Computed values

When the reaction Mg-O + H2 → Mg-H + H-O of one molecule with one Mg-O bond in amorphous MgSiO3 (at one 2.01 Å bond picked for a low transition state, with the attacked Mg bonded to 4 O, and the leaving O to 1 Si and 3 Mg at angles of 88°, 91° and 122° to the bond, at the transition state) is calculated with r2SCAN+rVV10 (remark: a learned potential made the glass; other bonds change too; a higher saddle may lie on the way), the distance from the attacked Mg to the leaving O is 3.40 Å, the distance from the attacked Mg to the molecule's attacking H is 1.84 Å, the distance from the molecule's attacking H to the transferred H is 1.88 Å and the distance from the leaving O to the transferred H is 0.98 Å. When the reaction Mg-O + NH3 → Mg-NH2 + H-O of one molecule with one Mg-O bond in amorphous-phase CaMgSi2O6 (at one 1.97 Å bond picked for a low product, with the attacked Mg bonded to 4 O, and the leaving O to 1 Si and 2 Mg at angles of 112° and 125° to the bond, with the molecule beside it, before it reacts) is calculated with r2SCAN+rVV10 (remark: a learned potential made the glass; other bonds change too), the distance from the attacked Mg to the leaving O is 1.96 Å, the distance from the attacked Mg to the molecule's N is 3.18 Å, the distance from the molecule's N to the transferred H is 1.02 Å and the distance from the leaving O to the transferred H is 3.19 Å.